DFT results

[r²SCAN+U] Y-123 (yttrium barium copper oxide) (remark: without LO-TO splitting): highest optical phonon frequency at Γ = 584 cm-1